Calculated properties

Formula; System; Functional; Remark; Desorption energy E_des of the volatile product [eV]
α-quartz SiO2(0001) with 9.7 geminal silanols per nm²; "etch step (*O)SiF3 + PF5(g) → *OPF4 + SiF4(g) (PF5 breaking the last Si-O back bond; once the site has reacted with 1 HF), 1.44 nm² cell"; HSE06-D3(BJ)//r²SCAN+rVV10 with a ωB97M-V cluster correction; "not checked against measurements; includes a rearrangement after desorption; other bonds change too"; -1.98